Calculated properties

With r2SCAN, we obtain for Ce<sub>2</sub>ThO<sub>6</sub> [I4/mmm, no. 139] a formation energy from the elements of -3.87 eV/atom. Calculations on Li2Sr3P2 [R-3m] with BEEF-vdW yield a formation energy from the elements of -0.85 eV/atom. With PBEsol, we obtain for CaHPO4 [Cc] a formation energy from the elements of -2.45 eV/atom. In experiments on CaHPO4 (monetite, P-1), the formation enthalpy is -2.6864 eV/atom (298 K). Calculations on Zn<sub>2</sub>GaAl<sub>3</sub>O<sub>8</sub> [R-3m, no. 166] with r2SCAN yield a formation energy from the elements of -2.67 eV/atom. With r2SCAN, we obtain for CaBi<sub>2</sub>ThO<sub>6</sub> [P-1, no. 2] a formation energy from the elements of -2.49 eV/atom. With r2SCAN, we obtain for Na<sub>4</sub>WO<sub>5</sub> [P-1, no. 2] a formation energy from the elements of -2.18 eV/atom. With r2SCAN+D4, we obtain for Sc2SeS2 [C2/m] a formation energy from the elements of -2.14 eV/atom. Calculations on WC-type ZrSe with r2SCAN yield a formation energy from the elements of -1.55 eV/atom. Calculations on NaBa<sub>2</sub> [I4/mmm, no. 139] with PBE yield a formation energy from the elements of 0.01 eV/atom. Calculations on LaUS<sub>2</sub> [R-3m, no. 166] with r2SCAN yield a formation energy from the elements of -2.07 eV/atom. With r2SCAN, we obtain for BeSO4 [I-4] a formation energy from the elements of -1.98 eV/atom. In experiments on BeSO4 (I-4), the formation enthalpy is -281 kcal/mol (298 K). Calculations on CsLa<sub>2</sub>H<sub>2</sub>S<sub>2</sub> [R-3m, no. 166] with r2SCAN yield a formation energy from the elements of -1.53 eV/atom.